According to HSE06, sodium hexafluoroiridate(IV) (P-31m) (ε_biax = +1% in the (0001) plane) has a computed band gap of 2.1 eV.